Computed values

[TASK] Ce2ThO6 (No. 71): theoretical difference between the minimum direct gap and the fundamental gap with the TASK functional = 0.06 eV
[TASK] chalcopyrite lithium gallium telluride: theoretical difference between the minimum direct gap and the fundamental gap with the TASK functional = 0.22 eV
[TASK] CaCdZn2Se4 (No. 121): theoretical difference between the minimum direct gap and the fundamental gap with the TASK functional = 0.00 eV
[TASK] CsZnBr3 (No. 12): theoretical difference between the minimum direct gap and the fundamental gap with the TASK functional = 0.00 eV